Compound, Symmetry, Theory, Bulk modulus [GPa]
ordered Mn3Ge0.5Si0.5, "C2/m, #12", r²SCAN, 80
VMo4Ge3, "I4/mcm, #140", r²SCAN, 219
ZnHfO3, "R3c, #161", r²SCAN, 184
LiBa2Zn16, "R3m, #160", r2SCAN+rVV10, 64